- BaMoF6 (R-3m): PET-OMat-S (machine-learned potential) (remark: without LO-TO splitting) highest optical phonon frequency at Γ 563 cm-1
- MnZnY2O6 (#12), substitutional antimony on the manganese site, sublattice concentration 1/4: PBEsol+DMFT largest long-lived d-shell local moment in the paramagnetic state 3.862 Bohr magnetons, instantaneous d-shell moment (maximum over sites) 3.954 Bohr magnetons
- Al8Ag3Y3 (#12): DFT-PBEsol density of states N(E) averaged over approximately EF ± 0.4 eV 0.349 states/eV per atom
- Ca6Zn5Sn (Immm), neutral C interstitial, 24-atom cell: DFT (r2SCAN) greatest distance moved by any host atom 0.137 Å